- Ti2AgCu (P4mm): HSE Debye temperature derived from elastic moduli 386.1 K
- Sn5SSe2Te2 (R-3m): GGA-PBEsol arithmetic mean of the Voigt and Reuss shear moduli 31.20 GPa, aggregate Young's modulus Y (VRH) 78.30 GPa, elastic constant C11 93.69 GPa, elastic constant C12 27.16 GPa, elastic constant C13 40.83 GPa, elastic constant C33 74.33 GPa
- ordered In0.5Al0.5P (I-42d), +3% biaxial strain in the (001) plane: GFN1-xTB (tight binding) strain energy 11.61 meV/atom, mean in-plane normal stress in the tension-positive convention 2.537 GPa
- dihafnium sulfide (P63/mmc), -1.2% biaxial strain in the (10-10) plane: HSE12s+SOC calculated electronic band gap 0.0 eV
- Hf4ZnAlN2 (P-6m2): GGA-PBEsol elastic constant C33 257.7 GPa, elastic constant C44 114.7 GPa, Poisson's ratio (Voigt–Reuss–Hill average) 0.229, v_L (polycrystal) 5.166 km s⁻¹, aggregate shear-wave velocity V_S 3.062 km s⁻¹, Debye temperature derived from elastic moduli 406.6 K
- Pd7In (I4/mmm), +3% uniaxial strain along [100]: r²SCAN (remark: without LO-TO splitting) highest Γ-point phonon frequency 209 1/cm
- Pt2AuCu (P4/mmm): GGA-PBEsol DOS near E_F (about ±0.2 eV) 0.912 states/eV per atom, average v_F 4.008 10⁵ m/s, arithmetic mean of the Voigt and Reuss shear moduli 49.00 GPa, aggregate Young's modulus Y (VRH) 137.1 GPa, elastic constant C11 267.6 GPa, elastic constant C12 223.6 GPa
- HgCd2S2Se (R3m): GGA-PBEsol (remark: without LO-TO splitting) highest Γ-point phonon frequency 280 1/cm
- BaMgAu2Al2 (P-3m1): AM05 volume per atom 23 Å³/atom
- MgZn4S3Te2 (Imm2), +2% uniaxial strain along [100]: GGA-PBEsol (remark: doubtful) average electronic part of the relative permittivity 6.870, long-wavelength refractive index n_∞ averaged over polarisation directions 2.621
- barium metatantalate (P-31m), -0.8% biaxial strain in the (0001) plane: r²SCAN calculated lowest direct band-gap energy E_dir 5.063 eV [lab value: unstrained BaTa2O6 (tetragonal, P4/mbm): band gap 3.8 eV]
- TiCo2Si (Fm-3m): MACE-MPA-0 (machine-learned potential) wavenumber of the lowest-lying optical phonon at the Brillouin zone centre (negative if imaginary) 197.3 1/cm
- Ag2InSnSb2 (Cm): optB88-vdW volume per atom 26 Å³/atom
- HfNb2C2N (P3m1): HSE calculated electronic band gap 0.0 eV
- BaMg2Au2 (I4/mmm): GGA-PBEsol formation energy -0.6 eV atom⁻¹
- GaAl2P3 (I-4m2), -1.2% uniaxial strain along [001]: r²SCAN strain energy 0.913 meV/atom, uniaxial normal stress (compression negative) -1.154 GPa
- Ag4Au2TaNbS8 (P-4m2), -2% biaxial strain in the (001) plane: r²SCAN (remark: without LO-TO splitting) highest Γ-point phonon frequency 391 1/cm
- lutetium monosilicide (Cmcm): r²SCAN a-axis lattice constant 4.136 Å, b-axis lattice constant 10.23 Å, cell parameter along the c axis 3.749 Å, density 8.501 g cm⁻³, mean distance to the closest neighbouring atom 2.668 Å [lab value: a = 4.15, c = 3.75 Å (on the paper's own axes), density 8.461 g/cm³ (X-ray)]
- RbAsS2 (Cc): r²SCAN ε_s 7
- K5AuI4 (C2/m): r²SCAN I–neighbour distance averaged over the 6 closest atoms 3.529 Å
- Zr2AgCd (P4/mmm), on the lattice of Zr2AgZn: GGA-PBEsol calculated electronic band gap 0.0 eV
- scandium oxyorthosilicate (I41/amd): GW (G0W0 from PBEsol) calculated electronic band gap 5.3 eV
- ZrMoN (P4/nmm), -0.5% uniaxial strain along [110]: PBEsol+DMFT largest paramagnetic-state d-shell local moment at long times 0.111 μB, maximum equal-time d-shell moment 1.736 μB, quasi-particle mass in units of the bare band mass 1.075
- Pd3Cu (Pmmm): r²SCAN wavenumber of the lowest-lying optical phonon at the Brillouin zone centre (negative if imaginary) 89.56 1/cm, λ_e-ph 0.456, 300 K electron mean free path 8.862 nm
- SrMgPdGe2 (I-4m2): r2SCAN+SOC DOS near E_F (about ±0.2 eV) 0.314 states/eV per atom
- Mn6N (P-31m), +0.8% biaxial strain in the (0001) plane: TM (remark: doubtful: the cell isn't fully relaxed) volume per atom 10 Å³/atom
- Sr2AgP (R-3m): MACE-MPA-0 (machine-learned potential) formation energy -0.7 eV atom⁻¹
- VRhSb (F-43m), at 2.5 GPa: r²SCAN wavenumber of the lowest-lying optical phonon at the Brillouin zone centre (negative if imaginary) 206.5 1/cm
- LiNaAg2I4 (I-42m): HSE calculated electronic band gap 3.5 eV
- Mg2CdZnSe4 (Cm): MACE-MPA-0 (machine-learned potential) K_0 46 GPa
- Ag2ZnPbS4 (I-4): r2SCAN50 calculated lowest direct band-gap energy E_dir 3.054 eV
- NbRh2Zn (I4/mmm): GGA-PBEsol wavenumber of the lowest-lying optical phonon at the Brillouin zone centre (negative if imaginary) 153.4 1/cm